Within r²SCAN, a neutral Ga interstitial in Ba2Ga3Al4Ge (P-4m2) (40-atom cell) is found to have a largest shift of a host atom of 1.129 Å.
Within DD-r2SCANH, Cs incorporated on the K sublattice in tetragonal ordered Rb₀.₅K₀.₅MgH₃ (P4/mmm) (1 out of 4) is found to have a calculated widest gap near the Fermi level of 4.674 eV and a calculated gap between filled and empty levels of 4.674 eV.
Within HSE, rhombohedral MgRh₂Bi₄ (R3̄m) is found to have a density of states within about 0.2 eV of the Fermi level of 0.413 states/eV per atom.
the tetragonal LaNiGe (100) surface (P4/nmm) (slab thickness = 10.5 Å) was studied in r²SCAN, where its density of states within about 0.2 eV of the Fermi level equals 0.839 states/eV per atom.
Within GAM, orthorhombic Hf₃Ni₄Ge₂Si₂ (Immm) is found to have a formation energy of -0.86 eV per atom.
Within LDA+U, the (001) surface of alpha-AgVO3 (C2/c) (10.6 Å film) (remark: doubtful: it includes the strain energy of another functional's geometry) is found to have a surface energy of 0.65 J/m².
Within SevenNet-l3i5 (machine-learned potential), Rh substituting for Ir in IrPt3 (Pm-3m) (1 in 8) is found to have a substitution energy of -0.46 eV.
The (001) surface of TlFeBr3 (Pnma) (22.6 Å film) was studied in GGA-PBEsol, where its magnetic moment equals 0.80 μB per atom.
InGa2AlAs4 (C2) was studied in DFT-LDA, where its calculated band gap equals 0.39 eV.
the tetragonal BeGeN₂ (110) surface (I4̄2d) (slab thickness = 5.9 Å) was studied in r²SCAN, where its surface energy equals 2.27 J/m².
Within GGA-PBEsol, the (10-10) surface of AuCoS2 (R-3m) (3.8 Å film) (remark: doubtful) is found to have a work function of 5.48 eV.
Within r²SCAN, TaRhSi (Pnma) is found to have a density of states within about 0.4 eV of the Fermi level of 0.297 states/eV per atom.
hexagonal Ca₉TeSe₂C₉ (P6̄2m) was studied in MGGAC, where its hole mass (harmonic mean over directions) equals 0.663 m_e and its median energy of the optical transitions equals 6.048 eV.
Within HSE, the orthorhombic WSnS₃Se (110) surface (Imm2) (slab thickness = 15.3 Å) (remark: doubtful: it includes the strain energy of another functional's geometry) is found to have a surface energy of 0.23 J/m².
Within PET-OMAD-S (machine-learned potential), In incorporated on the Si sublattice in tetragonal ordered MgSn₀.₅Si₀.₅N₂ (I4̄2m) (1 out of 5) is found to have a substitution energy of 4.48 eV.
Within GGA-PBEsol, the rhombohedral Mg₃Y₄Bi (112̄0) surface (R3̄m) (slab thickness = 5.3 Å) is found to have a surface energy of 0.93 J/m².
Cu substituting for Ir in Ca2RuIrSn4 (Amm2) (1 in 4) was studied in HSE03, where its density of states within about 0.4 eV of the Fermi level equals 0.374 states/eV per atom.
Ba substituting for Fr in Fr2AgAsBr6 (Fm-3m) (1 in 8) was studied in optB88-vdW (remark: doubtful: it includes the strain energy of another functional's geometry), where its substitution energy equals -1.59 eV.
A two-dimensional crystal of tetragonal LiO₂Cl (P4₂/ncm) (number of layers: 3) was studied in r2SCAN+D3(BJ), where its electron effective mass equals 0.85 electron masses.
Within HSE, a neutral Ir-site vacancy (site 1 of 3) in monoclinic Ir₃PtGe₄ (Pm) (32-atom supercell, referenced to the pure elements) (remark: doubtful: it includes the strain energy of another functional's geometry) is found to have a formation energy of 1.17 eV.
Within HSE, the monoclinic CaSn₂Se₃ (010) surface (C2/m) (slab thickness = 19.0 Å) is found to have an ionization energy of 5.03 eV.
Within r2SCAN+rVV10, In incorporated on the Pb sublattice (next to 4 S and 2 Se) in monoclinic PbSnSSe (P2/m) (1 out of 8) (remark: doubtful: the cells may differ in a second way, such as a distortion that only some of them made, so their differences needn't come from the stated change) is found to have a substitution energy of 0.28 eV.
Pb incorporated on the Sn sublattice (site 3 of 6) in rhombohedral Sn₆SiGe₇ (R3m) (x_Pb = 5.56%) was studied in PBE0+SOC (remark: doubtful), where its calculated widest gap near the Fermi level equals 0.355 eV and its calculated gap between filled and empty levels equals 0.355 eV.
Within GGA-PBEsol, Co incorporated on the Pd sublattice in orthorhombic Mg₅PdZn₂ (Fmmm) (1 out of 8) (remark: doubtful) is found to have a net spin moment of the cell of 0.567 μB and a largest spin moment on one atom of 0.575 μB.
Within r2SCAN-L, a neutral Ba antisite on the Na site (8-fold site) in cubic Na₁₆Ba₆N (Im3̄m) (46-atom host supercell) is found to have a density of states within about 0.4 eV of the Fermi level of 0.815 states/eV per atom.
Within GGA-PBEsol, tetragonal ScRuNiSi₂ (I4̄m2) is found to have a volume of 14.4 Å³ per atom.
Within HSE, the trigonal NiAuSnBi (112̄0) surface (P3m1) (slab thickness = 8.4 Å) (remark: doubtful: it includes the strain energy of another functional's geometry) is found to have a surface energy of 0.79 J/m².
In3GaSe4 (Pm) was studied in SevenNet-0+D3(BJ) (machine-learned potential), where its volume equals 28.4 Å³ per atom.
Within PET-MAD-S 1.6 (machine-learned potential), a neutral S vacancy (next to 2 In and 2 Sc) in ScIn2S4 (Imma) (28-atom cell, from the pure elements) is found to have a formation energy of 1.98 eV.
Within r2SCAN+rVV10, tetragonal Sc₂CoAl₈ (P4/mmm) is found to have a density of states within about 0.4 eV of the Fermi level of 0.304 states/eV per atom.
rhombohedral V₃C₂ (R3̄c) was studied in GGA-PBEsol (remark: without LO-TO splitting), where its highest zone-center phonon equals 730 cm⁻¹.
the rhombohedral Cr₂ZnC (112̄0) surface (R3̄m) (slab thickness = 8.4 Å) was studied in DFT-LDA, where its magnetic moment equals 0.45 μB per atom.